Calculations on BaSr3Ir intermetallic in P2_1 with r2SCAN+rVV10 yield a ΔEf of -0.1 eV/atom. Calculations on the calcium copper oxide CaCu2O4 in I4_1/a with r²SCAN yield a ΔEf of -1.5 eV/atom. With r²SCAN, we obtain for Ti6O2N in P-31m a ΔEf of -1.8 eV/atom. Calculations on a random solid solution of (Y0.625Sc0.375)2O3 in Ia-3 with r²SCAN yield a ΔEf of -3.8 eV/atom. With r2SCAN+U, we obtain for the yttrium vanadium oxide Y2VO5 in C2/c a ΔEf of -3.4 eV/atom. Calculations on the yttrium iron oxide Y2Fe2O7 in Fd-3m with r2SCAN+U yield a ΔEf of -2.6 eV/atom. With r²SCAN, we obtain for AuCrS2 in R-3m a ΔEf of -0.8 eV/atom. With r²SCAN, we obtain for a random solid solution of ZnSn0.625Si0.375P2 in I-42d a ΔEf of -0.3 eV/atom. With r2SCAN+rVV10, we obtain for a random alloy of MoS1.5Te0.5 in P63/mmc a ΔEf of -0.8 eV/atom. With r2SCAN+rVV10, we obtain for a random alloy of Pb0.733Cu0.267S in Fm-3m (remark: The cell didn't keep the structure that is given, since its atoms moved up to 1.3 Å from their sites, so its values are those of a distorted form) a ΔEf of -0.5 eV/atom. Calculations on a random solid solution of Pb0.933Cd0.067S in Fm-3m with r2SCAN+rVV10 yield a ΔEf of -0.7 eV/atom. Calculations on the sodium aluminum titanium oxide NaAl5Ti2O12 in Pbam with r²SCAN yield a ΔEf of -3.2 eV/atom.